compound, method, remark, "forward barrier E_a,fwd, referenced to the adsorbed reactant [eV]"
"surface reaction SiCl₃_ads → SiCl₂_ads + Cl_ads on CoSi(100), Co/Si termination", rev-vdW-DF2, this method missed its lab check, 0.12